First-principles data

formula	case	method	remark	initial-state O 1s core-level shift (CLS) from the mean O binding energy in the defect-free film [eV]	initial-state contribution to the O 1s binding energy shift, referenced to the same atom with no defect present [eV]
low-density amorphous InGaZnO4 (5.24 g/cm³)	O atom (bonded to 1 In, 2 Ga and 1 Zn; 3.48 Å from the defect) at interstitial H (charge -1; as a hydroxyl; nearest metals Zn at 2.4 Å, Zn at 2.4 Å, Ga at 2.6 Å, In at 2.9 Å and In at 3.5 Å)	r²SCAN	not checked against measurements; a learned potential made the glass; it may ionize in a larger cell; metals trap two of the electrons, and in HSE06 such forms are almost never as stable as charge +1; without the cell's charged background, about 0.2 eV higher per unit of positive charge; with the core hole its sign may differ	0.74	-0.13